We ran r2SCAN+rVV10 on a C atom (bonded to O and 3 C; one of 4 alike) of gaseous tetrakis(tert-butoxo)tin (Sn(OtBu)4) (free gas-phase molecule) and found that its carbon–oxygen bond length is 1.44 Å and its length of the C–C bond is 1.52 Å. When C on O's site next to W on In's site in bixbyite In2O3 (space group Ia-3) (charge +3, C1 symmetry) is calculated with HSE06 at r2SCAN's lattice, the C-O bond distance at the defect site is 1.489 Å. We ran r²SCAN on a carbon–carbon defect pair (C_Si–C_Si) in quartz (silica) (space group P3221) (C1-symmetric defect with net charge +1) and found that its length of the shortest C–O bond at the defect center is 1.203 Å, its avg. C–O separation (3 O neighbours, C of the defect more distant from its closest O) is 1.280 Å and its total spin magnetic moment is 1 Bohr magnetons. When a C atom (in C5MoO5; bonded to O and Mo; one of 3 alike) of reacted Mo(CO)6 (split into C5MoO5 (on Mo and O) and CO (on Mo)) on Mo(110)-(2×1) with 0.5 ML of O in threefold hollow sites (adsorbed at a surface density of 0.89 × 10¹⁴ per cm²) is calculated with r2SCAN+rVV10 (remark: other products may be lower), the carbon–oxygen bond length is 1.14 Å, the carbon–molybdenum bond length is 2.04 Å and the height relative to the topmost heavy atom of the surface before adsorption is 2.8 Å. We ran r2SCAN+rVV10 on a C atom (bonded to O and W; one of 5 alike) of intact adsorbed W(CO)6 on bare TiN (100) substrate (adsorbed at a surface density of 0.86 × 10¹⁴ per cm²) and found that its carbon–oxygen bond length is 1.14 Å, its carbon–tungsten bond length is 2.08 Å and its height relative to the topmost heavy atom of the surface before adsorption is 4.6 Å. We ran r2SCAN+rVV10 on a C atom (in C5CrO5; bonded to O and Cr; one of 4 alike) of reacted Cr(CO)6 (split into C5CrO5 (on Ni and Si) and CO (on Ni)) on clean NiSi(010) surface (indexed in Pnma with b as the shortest axis) (adsorbed at a surface density of 0.89 × 10¹⁴ per cm²) (remark: the thin slab distorts; the surface is metastable, as it has a lower form; other products may be lower) and found that its carbon–oxygen bond length is 1.15 Å, its carbon–chromium bond length is 1.87 Å and its height relative to the topmost heavy atom of the surface before adsorption is 2.7 Å. We ran r2SCAN+rVV10 on a C atom (bonded to O and 2 C, and to Si of the surface) of intact adsorbed acetone on clean C54-TiSi2(001) (adsorbed at a surface density of 0.64 × 10¹⁴ per cm²) (remark: the thin slab distorts; the surface is metastable, as it has a lower form) and found that its carbon–oxygen bond length is 1.47 Å, its length of the C–C bond is 1.52 Å, its bond length between adsorbate C and surface Si is 2.00 Å and its height relative to the topmost heavy atom of the surface before adsorption is 1.9 Å. When a C atom (bonded to O and 2 C; one of 6 alike) of gaseous tris(acetylacetonato)cobalt (Co(acac)3) (isolated molecule) is calculated with r2SCAN+rVV10, the carbon–oxygen bond length is 1.27 Å, the shortest C–C bond is 1.40 Å and the longest C–C bond is 1.50 Å. When a carbon–calcium defect pair (C_O–Ca_Hf) in monoclinic hafnium oxide (charge state -1, 3-fold coordinated O site, C1 symmetry) is calculated with HSE06 at r2SCAN's lattice, the C-O bond distance at the defect site is 1.461 Å. When a C atom (in C2H3O; bonded to O and C, and to O of the surface) of reacted acetic acid (split into C2H3O (on Ir and O) and OH (on Ir)) on Ir(111), with a quarter layer of O in fcc hollows (2×2) (coverage 0.98 per nm²) is calculated with r2SCAN+rVV10 (remark: other products may be lower), the carbon–oxygen bond length is 1.27 Å, the length of the C–C bond is 1.49 Å, the bond length between adsorbate C and surface O is 1.27 Å and the height relative to the topmost heavy atom of the surface before adsorption is 1.4 Å. We ran r2SCAN+rVV10 on a C atom (bonded to O and S, and to Si of the surface) of intact adsorbed COS on bare Si(100), with buckled dimers (p(2×2)) (coverage 0.85 per nm²) (remark: partly dissociated, with a bond stretched by over 18%) and found that its carbon–oxygen bond length is 1.19 Å, its carbon–sulfur bond length is 1.86 Å, its bond length between adsorbate C and surface Si is 1.95 Å and its height relative to the topmost heavy atom of the surface before adsorption is 1.6 Å. We ran r2SCAN+rVV10 on a C atom (bonded to O and Ru; one of 3 alike) of gaseous tricarbonyl(2,3-dimethylbutadiene)ruthenium (Ru(dmbd)(CO)3) (free gas-phase molecule) and found that its carbon–oxygen bond length is 1.15 Å and its carbon–ruthenium bond length is 1.91 Å. We ran r2SCAN+rVV10 on a C atom (in C9H9O3Ru; bonded to O and Ru) of the adsorbed product of the step Ru(dmbd)(CO)3 → C9H9O3Ru* + H* (Ru(dmbd)(CO)3 dissociates at a C-H bond of one of the diene's methyls; dmbd = 2,3-dimethylbutadiene) on Ru(0001)-(2×2) with 0.25 ML of O in hcp sites (adsorbed at a surface density of 0.99 × 10¹⁴ per cm²) (remark: the product may have lower forms) and found that its carbon–oxygen bond length is 1.14 Å, its carbon–ruthenium bond length is 1.89 Å and its height relative to the topmost heavy atom of the surface before adsorption is 2.6 Å. We ran r2SCAN+rVV10 on a C atom (in C2CoNO3; bonded to O and Co, and to Rh of the surface; one of 2 alike) of reacted Co(CO)3(NO) (split into C2CoNO3 (on Rh) and CO (on Rh)) on bare (111)-oriented rhodium surface (adsorbed at a surface density of 1.01 × 10¹⁴ per cm²) (remark: other products may be lower) and found that its carbon–oxygen bond length is 1.17 Å, its carbon–cobalt bond length is 1.93 Å, its bond length between adsorbate C and surface Rh is 1.94 Å and its height relative to the topmost heavy atom of the surface before adsorption is 2.1 Å.